Simulation summary

[HSE06] substitutional Ga on the Si site near the interface of SiO2 on the polar faces of Al0.25Ga0.75N, 2.0 Å into the amorphous SiO2 from interface 2, the N face, (000-1), of Al0.25Ga0.75N against SiO2, at a site bonded to 1 N + 3 O (remark: one site in one model; this method missed its lab check): transition level above valence band of Al0.25Ga0.75N (0/-1) = 1.21 eV, transition level below conduction band of Al0.25Ga0.75N (0/-1) = 2.51 eV, transition level above valence band of amorphous SiO2 (0/-1) = 2.07 eV, transition level below conduction band of amorphous SiO2 (0/-1) = 5.41 eV
[HSE06] Se-substituted two-Si-backed N dangling bond in the interface region of Si3N4 on polar Al0.25Ga0.75N surfaces, 3.3 Å into the amorphous Si3N4 from interface 1, the metal face, (0001), of Al0.25Ga0.75N against Si3N4 (remark: one site in one model; a metastable level; involves a charge at which the stack's own anions bond to each other; the carrier is trapped on other atoms nearby; this method missed its lab check): transition level above valence band of Al0.25Ga0.75N (+2/+1) = 1.10 eV, transition level above valence band of Al0.25Ga0.75N (+2/0) = 1.01 eV